Formula; Case; Theory; Remark; Result
cluster of 4 Cu atoms on Si(100)-(2×1) whose dimers each bear one NH2 group and one H atom, with the NH2 groups confined to one side of the row; lowest-lying isomer found, unreacted with the support; rev-vdW-DF2; "the same calculation in r2SCAN+rVV10 missed its lab check; may include a change of the surface itself; an atom lies within the surface; rests on an intact structure that is metastable against reacting with the surface"; "ΔE per atom relative to bulk metal 1.11 eV; cohesive energy per atom of the adsorbed cluster, including its bonding to the surface, vs. free atoms (positive = bound) 2.49 eV; energy to split into supported clusters of 2 and 2 atoms 0.61 eV"
Co_2 on TiN(111):O, with O in all sites of the next N layer; lowest-lying isomer found, unreacted with the support; r2SCAN+rVV10; "this method missed its lab check; its magnetic state differs between methods; an idealized termination; the reference is hcp Co, though this method puts fcc lower"; ΔE per atom relative to bulk metal 2.21 eV
Ti4 cluster on defective freestanding 1L-MoS2, with 1 of every 16 top-face S atoms missing; lowest-lying isomer found, unreacted with the support; rev-vdW-DF2; "the same calculation in r2SCAN+rVV10 missed its lab check; rests on an intact structure that is metastable against reacting with the surface; the flat form isn't level"; "ΔE per atom relative to bulk metal 1.02 eV; cohesive energy per atom of the adsorbed cluster, including its bonding to the surface, vs. free atoms (positive = bound) 4.37 eV"
a 3-atom Ni cluster on α-cristobalite SiO2(101) with 4.9 F per nm²; lowest form found, unreacted with the surface; GGA-PBEsol; "the same calculation in r2SCAN+rVV10 missed its lab check; an atom lies within the surface; rests on an intact structure that is metastable against reacting with the surface"; "ΔE per atom relative to bulk metal 2.89 eV; cohesive energy per atom of the adsorbed cluster, including its bonding to the surface, vs. free atoms (positive = bound) 2.57 eV"
a 4-atom Ir cluster on bare monoclinic HfO2(-111); lowest form found, unreacted with the surface; rev-vdW-DF2; the same calculation in r2SCAN+rVV10 missed its lab check; "ΔE per atom relative to bulk metal 2.59 eV; cohesive energy per atom of the adsorbed cluster, including its bonding to the surface, vs. free atoms (positive = bound) 5.12 eV"
a 5-atom Pd cluster on Ru(0001); lowest form found, unreacted with the surface; r2SCAN+rVV10; "this method missed its lab check; this method wrongly makes the bulk metal magnetic"; ΔE per atom relative to bulk metal 0.02 eV
a 5-atom Cu cluster on bare Ge(100), with buckled dimers (p(2×2)); lowest form found, unreacted with the surface; rev-vdW-DF2; "the same calculation in r2SCAN+rVV10 missed its lab check; may include a change of the surface itself; an atom lies within the surface"; "ΔE per atom relative to bulk metal 0.61 eV; cohesive energy per atom of the adsorbed cluster, including its bonding to the surface, vs. free atoms (positive = bound) 2.99 eV; energy to split into supported clusters of 3 and 2 atoms -0.03 eV"